Compound	Case	Theory	Remark	Initial-state O 1s binding-energy shift (relative to its element's mean in the defect-free film) [eV]	Initial-state O 1s binding-energy shift (relative to the same atom without the defect) [eV]
amorphous InGaZnO4 quenched at 3 K/ps	O atom (bonded to 1 In and 2 Ga; 3.27 Å from the defect) at an O vacancy holding one H (charge -1; as H on metal; the missing O was bonded to 2 In and 1 Zn; nearest metals In at 1.8 Å, In at 1.8 Å, Zn at 2.0 Å, Ga at 3.0 Å and Ga at 3.4 Å)	r²SCAN	not checked against measurements; a learned potential made the glass; metals trap two of the electrons, and in HSE06 such forms are almost never as stable as charge +1; without the cell's charged background, about 0.2 eV higher per unit of positive charge; with the core hole its sign may differ	-0.27	-0.19